Calculated properties

[HSE] V_O + N near the GeO2/Ge(001) interface, within non-crystalline GeO2, 0.4 Å from interface no. 1 (remark: one site in one model; one charge is only metastable; this method missed its lab check): energy of the 0/-1 charge transition level above the valence-band maximum of germanium = -0.03 eV
[HSE] interstitial H near the interface of pseudomorphic Ge on Si(001), depth 5.8 Å in Ge (interface 1), bonded to 2 Ge in charge state +1 and to 1 Ge in charge state -1 (remark: one site in one model; one charge is only metastable; a charge may be bound only by the small cell; this method missed its lab check): energy of the 0/-1 charge transition level above the valence-band maximum of germanium = -0.25 eV, EC − Et (0/-1, Ge) = 0.69 eV, energy of the 0/-1 charge transition level above the valence-band maximum of silicon = 0.71 eV, EC − Et (0/-1, Si) = 0.41 eV
[HSE] Ge vacancy defect near the (001) Ge/Al2O3 interface, 0.6 Å into the Ge from interface 1, the upper (001) face of Ge against Al2O3, at a site bonded to 2 Ge + 2 O (remark: one site in one model; the defect moves or rebonds away from this site; includes a wider rearrangement of the stack; its rebonding leaves an atom further out short of a bond; not converged with the cell's size; this method missed its lab check): energy of the -2/-4 charge transition level above the valence-band maximum of germanium = 0.62 eV, EC − Et (-2/-4, Ge) = 0.05 eV, -2/-4 trap level above the valence band edge of amorphous Al2O3 = 2.90 eV, trap depth below the conduction band of amorphous Al2O3, -2/-4 transition = 2.54 eV
[HSE] Ge vacancy defect near the (001) Ge/SiO2 interface, 0.8 Å into the Ge from interface 1, at a site bonded to 2 Ge + 2 O (remark: one site in one model; includes a wider rearrangement of the stack; the carrier is trapped on other atoms nearby; not converged with the cell's size; this method missed its lab check): energy of the 0/-1 charge transition level above the valence-band maximum of germanium = 0.30 eV, EC − Et (0/-1, Ge) = 0.36 eV, 0/-1 trap level above the valence band edge of amorphous SiO2 = 3.69 eV, trap depth below the conduction band of amorphous SiO2, 0/-1 transition = 3.78 eV
[HSE] an O vacancy near the interface of HfO2 on Ge(001), 0.4 Å into the amorphous HfO2 from interface 1, the upper (001) face of Ge against HfO2, at a site bonded to 2 Ge + 1 Hf (remark: one site in one model; a metastable level; includes a wider rearrangement of the stack; this method missed its lab check): energy of the -1/-2 charge transition level above the valence-band maximum of germanium = 0.57 eV, EC − Et (-1/-2, Ge) = 0.09 eV, -1/-2 trap level above the valence band edge of amorphous HfO2 = 2.47 eV, trap depth below the conduction band of amorphous HfO2, -1/-2 transition = 3.09 eV